r²SCAN+rVV10 run on Hf0.61Si0.17Nb0.15Ta0.07O2.11 glass (remark: a learned potential made the glass) finished: dens. = 7.326 g/cm3, E-modulus = 115 GPa, average coordination number of the cations = 5.77, average nearest-neighbor bond length = 2.019 Å, E_form = -3.38 eV atom⁻¹
r²SCAN with HSE06's shift run on Si0.38H0.35N0.27 glass (density 2.098 g/cm³) (remark: a learned potential made the glass; this method failed a lab check: refractive index) finished: real part of the refractive index at 633 nm = 2.209
r²SCAN+rVV10 run on Ta0.34Al0.33Hf0.33O2.005 glass (remark: a learned potential made the glass) finished: dens. = 7.081 g/cm3, E-modulus = 124 GPa, average coordination number of the cations = 5.50, average nearest-neighbor bond length = 1.980 Å, E_form = -3.30 eV atom⁻¹
r²SCAN with HSE06's shift run on Nb0.57La0.43O2.07 glass (remark: a learned potential made the glass) finished: computed optical gap E_opt from Tauc extrapolation = 4.58 eV, real part of the refractive index at 633 nm = 2.070
r²SCAN+rVV10 run on Ge33S67 glass (remark: a learned potential made the glass) finished: dens. = 2.699 g/cm3, E-modulus = 15.4 GPa, average atomic coordination = 2.65, average nearest-neighbor bond length = 2.233 Å, E_form = -0.279 eV atom⁻¹
r²SCAN with HSE06's shift run on Hf0.57Nb0.23Ti0.2O2.115 glass (remark: a learned potential made the glass) finished: computed optical gap E_opt from Tauc extrapolation = 4.18 eV, real part of the refractive index at 633 nm = 2.178
r²SCAN+rVV10 run on Hf0.62Ta0.22Si0.16O2.11 glass (remark: a learned potential made the glass) finished: dens. = 7.985 g/cm3, E-modulus = 118 GPa, average coordination number of the cations = 5.84, average nearest-neighbor bond length = 2.022 Å, E_form = -3.42 eV atom⁻¹
r²SCAN+rVV10 run on amorphous Y53Lu27Hf20 oxide (remark: a learned potential made the glass) finished: dens. = 7.091 g/cm3, E-modulus = 118 GPa, average coordination number of the cations = 6.12, average nearest-neighbor bond length = 2.235 Å, E_form = -3.77 eV atom⁻¹
r²SCAN+rVV10 run on In0.74Sn0.15Si0.11O1.63 glass (remark: a learned potential made the glass) finished: dens. = 6.414 g/cm3, E-modulus = 105 GPa, average coordination number of the cations = 5.49, average nearest-neighbor bond length = 2.103 Å, E_form = -1.93 eV atom⁻¹
r²SCAN with HSE06's shift run on As7S33Se60 glass (remark: a learned potential made the glass) finished: real part of the refractive index at 1550 nm = 2.428
HSE06 hybrid DFT run on Si0.49Mg0.42Ta0.09O1.625 glass (remark: a learned potential made the glass) finished: computed Eg including tail states = 5.37 eV
r²SCAN+rVV10 run on Hf0.43Al0.31Ta0.26O1.975 glass (remark: a learned potential made the glass) finished: dens. = 7.436 g/cm3, E-modulus = 137 GPa, average coordination number of the cations = 5.70, average nearest-neighbor bond length = 2.000 Å, E_form = -3.37 eV atom⁻¹